DFT results

| Compound | Space group | Case | Theory | Remark | Result |
|---|---|---|---|---|---|
| K1 Na1 Pd1 Se2 | Cmc2_1 | Al-on-Pd substitution, on 1 of 6 sublattice sites | DFT-PBEsol | - | substitution energy E_sub 0.07 eV |
| P1 Sr2 | R-3m | (11-20) face, t_film = 8.9 Å | DFT-HSE06 | - | IP 2.52 eV |
| MgCd2SeTe2 | P1 | Sb substituting for Se (next to 2 Cd and 2 Mg), 1 in 6 | DFT-PBEsol | doubtful: the moment doesn't fit the electron count, so bands are partly filled on this k-mesh | cell spin magnetic moment 0.833 μB; highest spin magnetic moment among all atomic sites 0.233 μB |
| Fe1 Mo2 Ta3 | P4/mmm | (110) face, t_film = 4.5 Å | DFT-HSE06 | doubtful: it includes the strain energy of another functional's geometry | surface energy per unit area 2.88 J/m2 |
| TiIr2Al8 | Immm | Au substituting for Ir, 1 in 6 | r2SCAN+SOC | doubtful: it includes the strain energy of another functional's geometry | substitution energy E_sub 1.40 eV |
| Pt4 Sn1 | I4/m | - | DFT-r2SCAN | - | length of lattice vector a 6.289 Å; c 4.087 Å; D_calc 18.47 g/cm^3; mean nearest-neighbour distance 2.782 Å; min. internuclear distance 2.775 Å |
| Na2 Pt1 Te2 | Cmc2_1 | neutral Na vacancy defect (8-fold site), pure-element reservoirs, 30-atom supercell | DFT-HSE06 | doubtful: it includes the strain energy of another functional's geometry | formation energy E_f 2.27 eV |
| B2 C2 Sr1 | I4/mcm | - | DFT-PBEsol | - | K0 135 GPa |
| NiAs-type AlP | P63/mmc | - | PBEsol+SOC | - | mean density of states in a window of roughly ±0.4 eV centred on EF 0.186 states/eV per atom |
| KRbCoF6 | F-43m | - | rSCAN | - | highest spin magnetic moment among all atomic sites 3.448 μB |
| Au2 In1 Sn1 | - | slab cut parallel to the (11-20) plane, ~8 Å thick, indexed on the ordered crystal's axes, outermost In replaced by Bi | DFT (LDA) | - | mean density of states in a window of roughly ±0.2 eV centred on EF 0.437 states/eV per atom |
| MoReS3Se | Cm | - | HISS | - | mean density of states in a window of roughly ±0.4 eV centred on EF 0.309 states/eV per atom |
| Bi1 Cu1 Se3 Sr1 | P-1 | neutral Se vacancy defect (5-fold site), pure-element reservoirs, 36-atom supercell | PET-OMAD-S (machine-learned potential) | - | formation energy E_f 2.12 eV |
| InSbSe2 | R-3m | (11-20) surface, 6.2 Å film | TASK | doubtful | WF 3.50 eV |
| trichromium silicide | Pm-3n | Ta-on-Cr substitution, on 1 of 24 sublattice sites | HISS | - | mean density of states in a window of roughly ±0.4 eV centred on EF 0.403 states/eV per atom |
| Al2 Au2 U1 | Cmme | (110) face, t_film = 4.3 Å | DFT (LDA) | not the ground state | net spin moment 0.56 μB per atom |